First-principles data

[r²SCAN with HSE06 band edges] ferroelectric LiNbO₃ [No. 161], Fe_{Nb} (remark: this method missed its lab check on levels): zero phonon line (electron capture at charge 0) = 2.77 eV, relaxation energy (electron capture at charge 0) = 1.09 eV, mean phonon energy (electron capture at charge 0) = 75 meV, lower bound on the Huang Rhys factor (electron capture at charge 0) = 14.5, classical barrier to nonradiative capture (electron capture at charge 0) = 0.65 eV, emission width at 300 K (electron capture at charge 0) = 0.71 eV
[r²SCAN ΔSCF on HSE06 geometries] amorphous Al2O3 on β-Ga2O3(-201), O atom (bonded to 3 Al at 1.76 to 1.83 Å; 2.9 Å from the defect's centre; 3.3 Å into the amorphous Al2O3 from the interface) at an O vacancy with added H (charge +3; 1.6 Å into the amorphous Al2O3 from the interface) in a stack (remark: atoms' shifts narrowly missed their lab check; one small model of the interface; the glass has partly ordered; includes a wider rearrangement of the stack; atoms move off their sites; the passivant doesn't stay bonded at the defect; includes this model's interface dipole): core-level O 1s binding-energy shift (relative to the mean line inside the β-Ga2O3 without the defect) = 1.13 eV
[RPBE//rev-vdW-DF2] SiOC(CH₃)(CHC(CH₃)(O)) adsorption on Co/Si-terminated CoSi₂(110) (remark: the same calculation in rev-vdW-DF2 missed its lab check): formation energy (against CH4(g), H2O(g), SiH4(g) and H2(g)) = 5.84 eV
[HSE06-D3(BJ)//r²SCAN+rVV10] Si₀.₅Ge₀.₅(100)-2×1 capped with one Cl per dimer atom, etch step (*Si)GeCl3 + Cl(g) → *Si• + GeCl4(g) (Cl• breaking the last Ge-Si back bond, from the Ge side; once the site has reacted with 2 Cl2), initial first coordination shell of one Ge: Cl at 2.17, 2.18, 2.19 Å and Si at 2.53 Å, in-plane cell area 1.22 nm² (remark: this method missed its lab check on barriers; a lower path may exist; includes the strain of a crowded layer; one random arrangement of the alloy; semilocal DFT tends to lower or remove radicals' barriers; without the halogen atom's spin-orbit coupling): transition-state energy (relative to the separated reactants) = 0.28 eV
[HSE] sapphire (Al₂O₃), Zn_{Al}-V_{O}, charge +2, spin 1/2, about C1 symmetry, nucleus: O with 4 Al at 1.86 to 1.98 Å, 5.9 Å from the atom with the most spin: isotropic ¹⁷O hyperfine coupling a = -4.20 MHz, axial ¹⁷O hyperfine coupling b (A∥ = a + 2b) = -4.75 MHz, quadrupole coupling eQVzz/h of ¹⁷O = 2.30 MHz, field-gradient asymmetry η = 0.38, net spin on the atom (in its Voronoi cell) = 0.027 electrons, net s spin on the atom (in its PAW sphere) = 0.001 electrons
[DD-PBE0 on HSE06 geometries] monoclinic HfO₂ [No. 14], Nb_{Hf}-V_{O}, charge -2, spin 1/2, on the O site with 4 Hf at a mean 2.20 Å, about C1 symmetry, nucleus: Hf with 6 O at 2.01 to 2.31 Å, 3.1 Å from the atom with the most spin (remark: hardly checked against measurements for such a metal; the isotropic part lacks core polarization): isotropic ¹⁷⁷Hf hyperfine coupling a = -18.2 MHz, axial ¹⁷⁷Hf hyperfine coupling b (A∥ = a + 2b) = 0.66 MHz
[ωB97M-V/SMD//B3LYP-D4] F⁻-induced Si–N bond scission in SiF₃-N(SiH₃)₂ (a cluster representing silicon nitride) in water, 6 additional explicit H₂O, etchant at 1 mol L⁻¹, associative reaction path (remark: this method missed its lab check): electronic energy of the fourth transition state relative to the separated reactants (Si-N breaks) = -102.6 kJ/mol, electronic energy of the product complex relative to the separated reactants = -124.2 kJ/mol
[RPBE] RhAl [No. 221], under (110)[001] shear, all other stress components relaxed (remark: past the first instability in r2SCAN): true shear stress (at 21% shear strain) = 14.0 GPa, true shear stress (at 24.5% shear strain) = 14.5 GPa, true shear stress (at 28% shear strain) = 14.5 GPa, true shear stress (at 31.5% shear strain) = 14.2 GPa
[rev-vdW-DF2] otherwise H-covered Si(110), band of the symmetric Ge-H stretch of GeH3 bonded to Ge (mixed with the symmetric Ge-H stretch of GeH3 bonded to Si; one mode per cell) at the reacting site after the step Ge2H6(g) → GeH3* + GeH3* (at two bonded surface atoms (bare Si and bare Ge)), 1.3 nm² cell (remark: the product may have lower forms): mean length of the stretching bonds = 1.544 Å
[G0W0@ωB97X-D3(BJ)//ωB97X-D3(BJ)] gaseous Me2C=CH2, name: isobutene: binding energy of occupied level 7 (counted from the highest, with levels of like energy grouped) = 15.6 eV, binding energy of occupied level 8 (counted from the highest, with levels of like energy grouped) = 17.8 eV
[rev-vdW-DF2] bare anatase TiO2(101), ordered monolayer of the thiol C11H25NS (R-SH → RS* + H*, R = 11-aminoundecyl, H* on a surface anion), 5.17 molecules per nm², 2 per cell (remark: this kind of calculation missed its lab check; such changes were mostly too negative; protons moved, so the layer isn't quite the equation's product): change in work function on coating (the step in the vacuum level, with no band bending) = -1.21 eV
[r²SCAN+rVV10//rev-vdW-DF2] (CH₃)₃CNH₂* dissociation into CH₃C(CH₂)(CH₃)NH₂* + H* on the Mo(110) surface at an acac coverage of 2.3 nm⁻², 1.75 nm² cell, acac: acetylacetonate (remark: the same calculation in rev-vdW-DF2 missed its lab check on clean surfaces' barriers; the layer has a lower arrangement that the search missed; any barrier to entering the layer is left out): energy of the transition state relative to the gas-phase reactant = -0.28 eV
[r²SCAN on HSE06 geometries] B4 ZnO, Al_{Zn}-Cu_{Zn}, charge +1, spin 1/2, about Cs symmetry, nucleus: Zn with 4 O at 1.97 to 1.99 Å, 3.18 Å from the atom with the most spin, mean of 2 alike (remark: the isotropic part lacks core polarization): isotropic ⁶⁷Zn hyperfine coupling a = -2.56 MHz, axial ⁶⁷Zn hyperfine coupling b (A∥ = a + 2b) = -0.35 MHz
[r²SCAN] excess sulfur atom in a-WN, multi-cell average, minimum-energy site (remark: a most stable site has a host atom moved to another place, and a lower one may have been missed; a learned potential made the glass): distance from S to the nearest host atom = 2.39 Å, coordination number of S = 5.3
[PBE0-D3(BJ) on r²SCAN+rVV10 geometries] non-crystalline Si₂N₂O, reaction Si-N + H2S → Si-SH + H-N of one molecule with one Si-N bond, lowest among the bonds of this kind examined (remark: the same calculation in r2SCAN+rVV10 missed its lab check on reaction energies; a learned potential made the glass): reaction energy (from the free gas and the empty glass, negative if favourable) = -1.11 eV
[RPBE ΔSCF on r²SCAN+rVV10 geometries] uncovered (111) face of copper, Si atom (bonded to 3 F, and to Cu of the surface) of intact adsorbed SiF3, 1.14 nm⁻² coverage (remark: not checked against measurements): core-level Si 2p3/2 binding-energy shift (relative to Si bonded to 4 H in gaseous SiH4, after adding the adsorbate-free surface's work function) = -0.83 eV
[DD-PBE0 on r²SCAN geometries] interstitial Ta atom in OSG (SiCOH) with two methyl groups per three Si atoms, EF halfway between the valence and conduction band edges (remark: not checked against measurements; the glass is a bond-switching model; a higher charge may be more stable): most stable charge state = 1 e
[r²SCAN] added Rh atom in a-HfAl₂O₅, q = +1, midgap Fermi level, mean over the most stable site in each supercell (remark: not checked against measurements; a learned potential made the glass; the glass settled further in some cells): solution energy (against bulk Rh) = 2.18 eV, solution energy (against a free Rh atom) = -3.23 eV
[HSE] ordered GeSe₀.₂₅S₀.₇₅ [No. 2], Pd_{Ge}, ordered alloy, host site 2i (neighbors: 2 × S, 1 × Se, ⟨d⟩ = 2.48 Å): distance from the Pd atom to its nearest neighbour, S (charge 0) = 2.33 Å, displacement of the Pd atom from the lattice site (charge 0) = 0.84 Å, distance from the Pd atom to its nearest neighbour, S (charge -1) = 2.43 Å, displacement of the Pd atom from the lattice site (charge -1) = 0.89 Å, distance from the Pd atom to its nearest neighbour, S (charge -2) = 2.38 Å, displacement of the Pd atom from the lattice site (charge -2) = 1.09 Å
[GGA-PBEsol] (101) surface of α-cristobalite SiO₂ with 4.9 Q³ silanols/nm², band of the antisymmetric C-H stretch of CH3 bonded to Si (6 modes per cell) at the reacting site before the step O-SiMe3* + SiCl4 → O-SiCl3* + SiMe3Cl (earlier: SiMe3(NMe2) binds at O-H and loses NMe2 as HNMe2), 1.6 nm² surface cell: mean length of the stretching bonds = 1.104 Å
[r²SCAN+rVV10//rev-vdW-DF2] the reaction Ni(PF3)4(g) + SiH3Cl(g) → NiSi(s) + 4 PF3(g) + H2(g) + HCl(g) (remark: this method missed its lab check, putting depositions too far uphill): electronic reaction energy = 2.29 eV, reaction free energy with each gas at 1 bar (200 °C) = -0.80 eV, reaction free energy with each gas at 1 bar (300 °C) = -1.38 eV, reaction free energy with each gas at 1 bar (400 °C) = -1.95 eV
[HSE06 on r²SCAN geometries] amorphous indium gallium zinc oxide with an atomic ratio of In:Ga:Zn = 2:1:3, Zn atom (bonded to 4 O; 2.66 Å from the defect) at interstitial H (charge -1; as H on metal; nearest metals Zn at 1.7 Å, Zn at 1.7 Å, Zn at 2.6 Å, Zn at 2.7 Å and Zn at 3.0 Å) (remark: such values missed their lab check; a learned potential made the glass; usually not the lowest form at this charge; includes a lasting rearrangement of the glass): quadrupole coupling C_Q of ⁶⁷Zn = 30.6 MHz
[PBE0-D3(BJ)/SMD//B3LYP-D4] aqueous cleavage of the Ge-O bond of Ge(GeH3)2(OH)-OGeH3 (a cluster model of germanium's native oxide) by H2O2 (keeping its O-O bond), 3 additional explicit H₂O, etchant at 1 mol L⁻¹, associative reaction path (remark: this method missed its lab check): Gibbs energy of the reactant complex relative to the separated reactants (25 °C) = 10.9 kJ/mol, Gibbs energy of the first intermediate relative to the separated reactants (adduct, 25 °C) = 83.9 kJ/mol, Gibbs energy of the second intermediate relative to the separated reactants (adduct, 25 °C) = 78.5 kJ/mol, Gibbs energy of the third transition state relative to the separated reactants (Ge-O breaks and 2 H transfers, 25 °C) = 81.5 kJ/mol, Gibbs energy of the product complex relative to the separated reactants (25 °C) = 18.1 kJ/mol
[r²SCAN with HSE06 band edges] ordered ZnSe₀.₂₅S₀.₇₅ [No. 215], F_{S}, alloy with an ordered atomic arrangement (remark: this method missed its lab check): highest stable charge = 1 e, lowest stable charge = -1 e
[LAK on r²SCAN geometries] In-Zn-O in the amorphous phase (In:Zn at. ratio 1:1), In atom (bonded to 6 O; 3.82 Å from the defect) at an O vacancy holding two H (charge +2; as one H on metal and a hydroxyl; the missing O was bonded to 2 In and 2 Zn; nearest metals Zn at 1.9 Å, In at 2.1 Å, Zn at 2.6 Å, In at 3.0 Å and In at 3.6 Å) (remark: such values missed their lab check, which had only other elements; a learned potential made the glass; the sign means little, as η is near 1): quadrupole coupling C_Q of ¹¹⁵In = 144 MHz
[LC-ωPBE-D3(BJ)/SMD//B3LYP-D4] aqueous Si–N cleavage of the Si(OH)₃-NHSi(OH)₃ cluster model of SiN_x with water as the reactant and NH₃ as the promoter, 3 additional explicit H₂O, etchant at 1 mol L⁻¹, associative reaction path (remark: this method missed its lab check): Gibbs energy of the reactant complex relative to the separated reactants (25 °C) = 8.8 kJ/mol, Gibbs energy of the first transition state relative to the separated reactants (Si-O forms and H transfer, 25 °C) = 54.4 kJ/mol, Gibbs energy of the first intermediate relative to the separated reactants (adduct, 25 °C) = 40.1 kJ/mol, Gibbs energy of the second transition state relative to the separated reactants (H transfer, 25 °C) = 54.8 kJ/mol, Gibbs energy of the second intermediate relative to the separated reactants (adduct, 25 °C) = 20.6 kJ/mol, Gibbs energy of the third transition state relative to the separated reactants (Si-N breaks, 25 °C) = 26.6 kJ/mol
[r²SCAN on HSE06 geometries] zinc-blende GaP [F-43m], vacancy of P next to interstitial H, charge +1, spin 1/2, about Cs symmetry, nucleus: Ga with 4 P at 2.36 to 2.38 Å, 3.87 Å from the atom with the most spin, mean of 2 alike (remark: this charge is never the stable one): net spin on the atom (in its Voronoi cell) = 0.015 electrons
[HSE06 on r²SCAN geometries] Ga-Zn-O in the amorphous phase (Ga:Zn at. ratio 5:1), Ga atom (bonded to 4 O; 3.97 Å from the defect) (the lower in coupling of 2 such) at an O vacancy (charge 0; the missing O was bonded to 3 Ga and 1 Zn; nearest metals Ga at 1.6 Å, Ga at 1.8 Å, Ga at 2.1 Å, Zn at 2.7 Å and Ga at 3.5 Å) (remark: such values missed their lab check; a learned potential made the glass): quadrupole coupling C_Q of ⁷¹Ga = 22.1 MHz
[r²SCAN] a Ga dangling bond (backed by three N) near the interface of SiO2 on GaN(1-100), 0.7 Å into the GaN from interface 2, total charge +1, reaction: Ga-H + H on an anion → bare Ga + H2 (remark: one path at one site in one model; the reactants have a lower arrangement; only H's modes are counted; not checked against measurements): zero-point correction to the forward barrier (with hydrogen) = -0.094 eV, zero-point correction to the forward barrier (with deuterium) = -0.066 eV, zero-point correction to the reverse barrier (with hydrogen) = -0.036 eV, zero-point correction to the reverse barrier (with deuterium) = -0.025 eV, zero-point correction to the reaction energy (with hydrogen) = -0.058 eV, zero-point correction to the reaction energy (with deuterium) = -0.041 eV
[GGA-PBEsol] interstitial B at the coincidence interface of tetragonal MoSi2(110) with N-terminated wurtzite AlN(000-1), interfacial solute density of one atom per 0.71 nm², 4:9 surface cells in coincidence at 0.1°, AlN side strained by -2.8% and -3.1% (remark: the same calculation in r2SCAN missed its lab check; an idealized interface, with no sites tried inside the AlN; the fracture surfaces are metastable; the conductor would break within itself first): Rice-Wang change in the work of separation per solute atom (negative if embrittling) (solute on the MoSi2 fracture surface) = -0.58 eV
[r²SCAN] FeAl [Pm-3m], in shear on (110) along [001], other stresses relaxed (remark: a lower, probably false magnetic state was set aside; run without spin, though a magnetic state lies lower at the highest stress; past the first instability in r2SCAN): lowest phonon frequency (over a small supercell's wavevectors without the translations, negative if imaginary, at 17.5% shear strain) = -2.44 THz, lowest phonon frequency (over a small supercell's wavevectors without the translations, negative if imaginary, at 21% shear strain) = -3.68 THz
[HSE06 on r²SCAN geometries] amorphous indium gallium zinc oxide with an atomic ratio of In:Ga:Zn = 5:1:6, O atom (neighbours Zn at 1.96 Å (which has 4 O), Zn at 1.98 Å (4 O), Zn at 2.03 Å (4 O), In at 2.20 Å (5 O); 2.44 Å from the defect) at an O vacancy (charge 0; the missing O was bonded to 2 In and 2 Zn; nearest metals In at 1.6 Å, In at 1.9 Å, Zn at 2.3 Å, Zn at 2.7 Å and Zn at 2.9 Å) (remark: such values missed their lab check; a learned potential made the glass): quadrupole coupling C_Q of ¹⁷O = 2.21 MHz, field-gradient asymmetry η = 0.77